Computed values

SrRuO<sub>4</sub> (I4<sub>1</sub>/amd, no. 141), for T = 300 K by r2SCAN meta-GGA => wavenumber below which vibrational modes carry 50% of the heat current 48 1/cm, wavenumber below which vibrational modes carry 90% of the heat current 122 1/cm
chromium monogermanide (P2<sub>1</sub>3, no. 198), for T = 600 K by r2SCAN meta-GGA => wavenumber below which vibrational modes carry 50% of the heat current 52 1/cm, wavenumber below which vibrational modes carry 90% of the heat current 125 1/cm
Cd<sub>2</sub>P<sub>3</sub>I (C2/c, no. 15), for T = 300 K by r2SCAN meta-GGA => wavenumber below which vibrational modes carry 50% of the heat current 32 1/cm, wavenumber below which vibrational modes carry 90% of the heat current 127 1/cm
In2Te5 (I4/m), at 600 K by r²SCAN+rVV10 => wavenumber below which vibrational modes carry 50% of the heat current 27 1/cm, wavenumber below which vibrational modes carry 90% of the heat current 64 1/cm
MgMnSc<sub>4</sub>S<sub>8</sub> (R3m, no. 160), for T = 600 K by r2SCAN meta-GGA => wavenumber below which vibrational modes carry 50% of the heat current 46 1/cm, wavenumber below which vibrational modes carry 90% of the heat current 129 1/cm
wurtzite indium antimonide, for T = 300 K by r²SCAN+rVV10 => wavenumber below which vibrational modes carry 50% of the heat current 33 1/cm, wavenumber below which vibrational modes carry 90% of the heat current 74 1/cm
hafnon (hafnium silicate), for T = 300 K by r2SCAN meta-GGA => wavenumber below which vibrational modes carry 50% of the heat current 83 1/cm, wavenumber below which vibrational modes carry 90% of the heat current 229 1/cm
Y<sub>2</sub>ZnSe<sub>4</sub> spinel, for T = 300 K by r²SCAN+rVV10 => wavenumber below which vibrational modes carry 50% of the heat current 33 1/cm, wavenumber below which vibrational modes carry 90% of the heat current 92 1/cm
WMo3Se2S6 (P-6m2), at 300 K by r²SCAN+rVV10 => wavenumber below which vibrational modes carry 50% of the heat current 99 1/cm, wavenumber below which vibrational modes carry 90% of the heat current 149 1/cm
CsBeCrSe<sub>3</sub> (Cmcm, no. 63), for T = 300 K by r²SCAN+rVV10 => wavenumber below which vibrational modes carry 50% of the heat current 58 1/cm, wavenumber below which vibrational modes carry 90% of the heat current 149 1/cm
GaGeTe (R-3m), at 300 K by r²SCAN+rVV10 => wavenumber below which vibrational modes carry 50% of the heat current 48 1/cm, wavenumber below which vibrational modes carry 90% of the heat current 95 1/cm
AlGeSe<sub>3</sub> (P-31m, no. 162), for T = 600 K by r²SCAN+rVV10 => wavenumber below which vibrational modes carry 50% of the heat current 46 1/cm, wavenumber below which vibrational modes carry 90% of the heat current 88 1/cm
Sr<sub>2</sub>(CN<sub>2</sub>)F<sub>2</sub> (P-3m1, no. 164), for T = 600 K by r2SCAN meta-GGA => wavenumber below which vibrational modes carry 50% of the heat current 76 1/cm, wavenumber below which vibrational modes carry 90% of the heat current 164 1/cm
K<sub>4</sub>ZnAs<sub>2</sub> (R-3m, no. 166), for T = 300 K by r²SCAN+rVV10 => wavenumber below which vibrational modes carry 50% of the heat current 35 1/cm, wavenumber below which vibrational modes carry 90% of the heat current 78 1/cm
Zn2Sn3O8 (P63mc), at 300 K by r2SCAN meta-GGA => wavenumber below which vibrational modes carry 50% of the heat current 60 1/cm, wavenumber below which vibrational modes carry 90% of the heat current 160 1/cm
MgScMoO<sub>4</sub> (Imma, no. 74), for T = 600 K by r²SCAN+U => wavenumber below which vibrational modes carry 50% of the heat current 72 1/cm, wavenumber below which vibrational modes carry 90% of the heat current 171 1/cm
CrB-type niobium monoboride, for T = 300 K by r2SCAN meta-GGA => wavenumber below which vibrational modes carry 50% of the heat current 175 1/cm, wavenumber below which vibrational modes carry 90% of the heat current 209 1/cm
Ba2WN3 (P-1), at 300 K by r2SCAN meta-GGA => wavenumber below which vibrational modes carry 50% of the heat current 44 1/cm, wavenumber below which vibrational modes carry 90% of the heat current 115 1/cm
RbLiHfS3 (Cmcm), at 300 K by r2SCAN meta-GGA => wavenumber below which vibrational modes carry 50% of the heat current 45 1/cm, wavenumber below which vibrational modes carry 90% of the heat current 166 1/cm
magnesium metaphosphate (C2/c, no. 15), for T = 600 K by r2SCAN meta-GGA => wavenumber below which vibrational modes carry 50% of the heat current 75 1/cm, wavenumber below which vibrational modes carry 90% of the heat current 512 1/cm
CuSn<sub>2</sub>As<sub>3</sub> (Cc, no. 9), for T = 600 K by r²SCAN+rVV10 => wavenumber below which vibrational modes carry 50% of the heat current 36 1/cm, wavenumber below which vibrational modes carry 90% of the heat current 82 1/cm
CuNi<sub>3</sub>O<sub>4</sub> (Cmmm, no. 65), for T = 600 K by r²SCAN+U => wavenumber below which vibrational modes carry 50% of the heat current 79 1/cm, wavenumber below which vibrational modes carry 90% of the heat current 234 1/cm
CuVO<sub>3</sub>F (P-1, no. 2), for T = 600 K by r2SCAN meta-GGA => wavenumber below which vibrational modes carry 50% of the heat current 85 1/cm, wavenumber below which vibrational modes carry 90% of the heat current 404 1/cm
AgGeSiP3 (Cm), at 300 K by r2SCAN meta-GGA => wavenumber below which vibrational modes carry 50% of the heat current 39 1/cm, wavenumber below which vibrational modes carry 90% of the heat current 133 1/cm